{"compound": "a shorted capacitor of wurtzite Al0.67Sc0.33N (0001) between Pt(111) electrodes", "system": "8 cation planes thick, ordered alloy with zigzag chains of the rarer cation, fcc Pt strained to fit the film, single domain, with 1 N added for each outermost cation at its top interface, polarized away from the top interface", "method": "PBEsol on r2SCAN+rVV10 geometries", "remark": "the same calculation in HSE06 missed its lab check; an interface reacted", "electron barrier (interface that the polarization points away from) [eV]": 1.88, "electron barrier (interface that the polarization points toward) [eV]": 1.79, "hole barrier (interface that the polarization points away from) [eV]": 0.90, "hole barrier (interface that the polarization points toward) [eV]": 1.00}
{"compound": "a shorted capacitor of wurtzite Al0.67Sc0.33N (0001) between B-ended ZrB2(0001) electrodes", "system": "8 cation planes thick, ordered alloy with zigzag chains of the rarer cation, AlB2-type ZrB2 strained to fit the film, abrupt single-domain model", "method": "r2SCAN+rVV10", "remark": "the same calculation in HSE06 missed its lab check", "electron barrier (interface that the polarization points away from) [eV]": 1.21, "electron barrier (interface that the polarization points toward) [eV]": 2.32, "hole barrier (interface that the polarization points away from) [eV]": 2.30, "hole barrier (interface that the polarization points toward) [eV]": 1.19}
{"compound": "capacitor at V = 0 (film: wurtzite Al₀.₆₇Sc₀.₃₃N (0001), both electrodes: TiN (111) with Ti termination)", "system": "8 cation planes thick, ordered alloy with zigzag chains of the rarer cation, rock-salt TiN strained to fit the film, abrupt single-domain model, with 1 N added for each outermost cation at its top interface, polarized away from the top interface", "method": "r2SCAN+rVV10", "remark": "the same calculation in HSE06 missed its lab check; the electrode is strained by up to 5.6%; an electrode reconstructed", "electron barrier (interface that the polarization points away from) [eV]": 2.09, "electron barrier (interface that the polarization points toward) [eV]": 1.64, "hole barrier (interface that the polarization points away from) [eV]": 1.15, "hole barrier (interface that the polarization points toward) [eV]": 1.59}
{"compound": "SrRuO₃(001)/wz-AlN(0001)/SrRuO₃(001) heterostructure in short circuit with RuO₂ electrode termination at both interfaces", "system": "8 cation planes thick, cubic perovskite SrRuO3 strained to fit the film, single domain", "method": "TASK on r2SCAN+rVV10 geometries", "remark": "the same calculation in HSE06 missed its lab check; an electrode reconstructed; an interface reacted; sensitive to spin", "electron barrier (interface that the polarization points away from) [eV]": 4.12, "electron barrier (interface that the polarization points toward) [eV]": 3.19, "hole barrier (interface that the polarization points away from) [eV]": 1.87, "hole barrier (interface that the polarization points toward) [eV]": 2.79}
{"compound": "short-circuited Mo(110)/wurtzite AlN(0001)/Mo(110) capacitor", "system": "MFM stack with abrupt interfaces, single-domain FE of 12 cation layers, BCC molybdenum strained to the FE lattice", "method": "LDA on r2SCAN+rVV10 geometries", "remark": "the same calculation in HSE06 missed its lab check", "electron barrier (interface that the polarization points away from) [eV]": 1.95, "electron barrier (interface that the polarization points toward) [eV]": 2.54, "hole barrier (interface that the polarization points away from) [eV]": 2.38, "hole barrier (interface that the polarization points toward) [eV]": 1.79}
{"compound": "a shorted capacitor of wurtzite Al0.75Sc0.25N (0001) between N-ended ZrN(111) electrodes", "system": "8 cation planes thick, ordered alloy with zigzag chains of the rarer cation, rock-salt ZrN strained to fit the film, single domain", "method": "HSE06 band edges on the r2SCAN+rVV10 line-up", "remark": "this method missed its lab check; an electrode reconstructed; an interface reacted", "electron barrier (interface that the polarization points away from) [eV]": 3.28, "electron barrier (interface that the polarization points toward) [eV]": 2.71, "hole barrier (interface that the polarization points away from) [eV]": 1.56, "hole barrier (interface that the polarization points toward) [eV]": 2.13}
{"compound": "SrMoO₃(001)/wz-AlN(0001)/SrMoO₃(001) heterostructure in short circuit with SrO electrode termination at both interfaces", "system": "8 cation planes thick, cubic perovskite SrMoO3 strained to fit the film, single domain", "method": "RPBE on r2SCAN+rVV10 geometries", "remark": "the same calculation in HSE06 missed its lab check; an electrode reconstructed; an interface reacted; sensitive to spin", "electron barrier (interface that the polarization points away from) [eV]": 3.62, "electron barrier (interface that the polarization points toward) [eV]": 0.36, "hole barrier (interface that the polarization points away from) [eV]": 0.60, "hole barrier (interface that the polarization points toward) [eV]": 3.86}
{"compound": "a shorted capacitor of polar (Pca21) Hf0.5Zr0.5O2 (111) between Ru(0001) electrodes", "system": "6 cation planes thick, ordered alloy, hcp Ru strained to fit the film, abrupt single-domain model, polarization counted from cubic fluorite, with 1/2 H added for each outermost cation at its top interface, polarized away from the top interface", "method": "LDA on r2SCAN+rVV10 geometries", "remark": "the same calculation in HSE06 missed its lab check", "electron barrier (interface that the polarization points away from) [eV]": 1.54, "electron barrier (interface that the polarization points toward) [eV]": 1.68, "hole barrier (interface that the polarization points away from) [eV]": 2.42, "hole barrier (interface that the polarization points toward) [eV]": 2.27}
{"compound": "a shorted capacitor of wurtzite AlN (0001) between Si-ended NiSi2(001) electrodes", "system": "8 cation planes thick, fluorite-type NiSi2 strained to fit the film, abrupt single-domain model", "method": "LDA on r2SCAN+rVV10 geometries", "remark": "the same calculation in HSE06 missed its lab check; an electrode reconstructed", "electron barrier (interface that the polarization points away from) [eV]": 1.26, "electron barrier (interface that the polarization points toward) [eV]": 1.91, "hole barrier (interface that the polarization points away from) [eV]": 3.08, "hole barrier (interface that the polarization points toward) [eV]": 2.43}
{"compound": "zero-bias MIM junction of FE HfO₂(001) (Pca2_1) with Re(0001) on both sides", "system": "t = 8 cation layers, hcp Re strained to film, monodomain, abrupt interfaces, P = 0 for cubic fluorite", "method": "TASK on r2SCAN+rVV10 geometries", "remark": "the same calculation in HSE06 missed its lab check; the electrode is strained by up to 5.3%", "electron barrier (interface that the polarization points away from) [eV]": 2.01, "electron barrier (interface that the polarization points toward) [eV]": 3.18, "hole barrier (interface that the polarization points away from) [eV]": 3.90, "hole barrier (interface that the polarization points toward) [eV]": 2.74}
{"compound": "MFM capacitor at V = 0 (film: Pca21 Hf₀.₅Zr₀.₅O₂ (001), both electrodes: ZrB₂ (0001) with B termination)", "system": "8 cation layers thick, ordered alloy, AlB₂-type ZrB₂ strained to match the film, abrupt interfaces, single domain, polarization relative to cubic fluorite", "method": "r2SCAN+rVV10", "remark": "the same calculation in HSE06 missed its lab check", "electron barrier (interface that the polarization points away from) [eV]": 1.97, "electron barrier (interface that the polarization points toward) [eV]": 2.36, "hole barrier (interface that the polarization points away from) [eV]": 2.68, "hole barrier (interface that the polarization points toward) [eV]": 2.29}
{"compound": "a shorted capacitor of polar (Pca21) Hf0.5Zr0.5O2 (001) between Ti-ended TiN(111) electrodes", "system": "8 cation planes thick, ordered alloy, rock-salt TiN strained to fit the film, abrupt single-domain model, polarization counted from cubic fluorite, with 1 O removed for each outermost cation at its top interface, polarized away from the top interface", "method": "LDA on r2SCAN+rVV10 geometries", "remark": "the same calculation in HSE06 missed its lab check; the film became distorted at an interface", "electron barrier (interface that the polarization points away from) [eV]": 0.86, "electron barrier (interface that the polarization points toward) [eV]": 0.42, "hole barrier (interface that the polarization points away from) [eV]": 3.10, "hole barrier (interface that the polarization points toward) [eV]": 3.54}